Compound; System; Method; Remark; Stable defect charge at EF − EV = 0, with EV that of a-InGaZnO4 [e]; q at EF = E_CBM of amorphous InGaZnO4 [e]
nitrogen substituting for oxygen near the interface of amorphous SiO2 on amorphous InGaZnO4, model 2; 1.8 Å into the a-SiO2 from interface 1; hybrid DFT (HSE06); "one site in one model; shallow levels aren't counted"; 2; -1
O vacancy with 2 N in place of 2 O beside it near the interface of amorphous Al2O3 on amorphous InGaZnO4; 2.0 Å into the a-Al2O3 from interface 1; hybrid DFT (HSE06); "one site in one model; shallow levels aren't counted; includes a wider rearrangement of the stack"; 4; 1